Calculated properties

| Compound | Space group | Case | Functional | Remark | Result | observed |
|---|---|---|---|---|---|---|
| TiHfS2Se2 | Pm, #6 | isolated sheet, 1-layer slab | LDA | doubtful | DOS near E_F (about ±0.2 eV) 0.104 states/eV per atom | - |
| CuCr4AlTe8 (copper chromium aluminum telluride) | I-4m2, #119 | Br at the Te position (next to 1 Al and 3 Cr), 1 out of 16 | r2SCAN | doubtful: the moment doesn't fit the electron count, so bands are partly filled on this k-mesh | net spin magnetisation per cell 24.89 μB; highest spin magnetic moment among all atomic sites 3.364 μB | - |
| ordered Sn0.5Ge0.5(100) surface | Pmm2, #25 | hydrogen-terminated film, 15.3 Å thick | LDA | - | DOS near E_F (about ±0.2 eV) 0.018 states/eV per atom | - |
| TaCoSb | F-43m | (110) surface, 8.4 Å film | PET-OMat-S (machine-learned potential) | - | surface energy 0.93 J/m² | - |
| HfGeO4 | C2/m, #12 | - | r2SCAN | - | m_e* 0.49 m₀ | - |
| HfN (hafnium nitride) | P63/mmc, #194 | (10-10)-oriented surface, 10.8 Å thick film | rev-vdW-DF2 | doubtful: it includes the strain energy of another functional's geometry | surface energy 2.47 J/m² | - |
| BaTiO3 (barium titanium oxide) | Pm, #6 | neutral Ti on the Ba site, 30 atoms per supercell | PBE | - | avg. 1NN radial relaxation around the defect (+ outward, − inward) -0.041 Å; maximum displacement of a host atom from its unrelaxed position 0.217 Å | - |
| GaP (gallium phosphide) | - | - | HSE06@PBE | - | calculated max. energy gap near E_F 2.272 eV; calculated HOMO-LUMO gap 2.272 eV | band gap = 2.26 eV (approximate) |
| Pb3S2Se | P-3m1, #164 | - | LAK | doubtful: it includes the strain energy of another functional's geometry | ΔE_f -0.72 eV per atom | - |
| TlLuPI | - | isolated sheet | PBEsol | doubtful | E_vac − E_CBM 3.20 eV | - |
| LiBiSb7InTe14 | Pm, #6 | - | PBE+D3(BJ) | - | average nearest-neighbor distance around Bi (CN = 6) 3.134 Å; average nearest-neighbor distance around Sb (CN = 6) 3.083 Å | - |
| berndtite (SnS2) | P-3m1, #164 | - | optB88-vdW | - | calculated max. energy gap near E_F 1.287 eV; calculated HOMO-LUMO gap 1.287 eV | band gap = 2.3 eV (hexagonal) |
| NbMnB2 (niobium manganese boride) | Amm2, #38 | - | PET-OMat-S (machine-learned potential) | - | volume 10.1 Å³/atom | - |
| Cd2HgSSe2 | Imm2 | (100) surface, 8.5 Å film | HSE06@PBE | - | ionisation energy 6.21 eV | - |
| Cs3BrI2 | Cmmm, #65 | neutral vacant I site, pure-element reservoirs, 24-atom supercell | SevenNet-0+D3(BJ) (machine-learned potential) | - | E_f 2.02 eV | - |
| Zn2Cd2S3Te | Pmm2, #25 | - | PBE | - | volume 25.2 Å³/atom | - |